Simulation summary

DFT (r2SCAN) gives TmPd2In (Fm-3m) an interband ε2 (0.5 eV) of 57, an interband ε2 (0.75 eV) of 31, an interband ε2 (1 eV) of 33, an interband ε2 (1.25 eV) of 22, an interband ε2 (1.5 eV) of 10 and an interband ε2 (2 eV) of 4.5.
DFT (r2SCAN) gives CoErSi2 (Cmcm) an interband ε2 (3 eV) of 12 and an interband ε2 (5 eV) of 9.5.
DFT (r2SCAN) predicts that AlIrY4 (F-43m) has an interband ε2 (0.5 eV) of 87, an interband ε2 (0.75 eV) of 47, an interband ε2 (1 eV) of 41, an interband ε2 (1.25 eV) of 32, an interband ε2 (1.5 eV) of 21 and an interband ε2 (2 eV) of 16.
DFT (r2SCAN) predicts that NbHf3O (Pm-3m) has an interband ε2 (0.5 eV) of 29, an interband ε2 (0.75 eV) of 35, an interband ε2 (1 eV) of 38, an interband ε2 (1.25 eV) of 39, an interband ε2 (1.5 eV) of 33 and an interband ε2 (2 eV) of 20.
DFT (r2SCAN) gives PtCoMn2N (P4/mmm) an interband ε2 (3 eV) of 16 and an interband ε2 (5 eV) of 8.4.
DFT (r2SCAN) gives AuSr2Ge3 (Fmmm) an interband ε2 (3 eV) of 12 and an interband ε2 (5 eV) of 7.2.
DFT (r2SCAN) predicts that ScFeCoSi2 (I-4m2) has an interband ε2 (0.5 eV) of 32, an interband ε2 (0.75 eV) of 28, an interband ε2 (1 eV) of 17, an interband ε2 (1.25 eV) of 21, an interband ε2 (1.5 eV) of 22 and an interband ε2 (2 eV) of 12.
DFT (r2SCAN) predicts that CoSrGe3 (I4mm) has an interband ε2 (3 eV) of 13 and an interband ε2 (5 eV) of 8.8.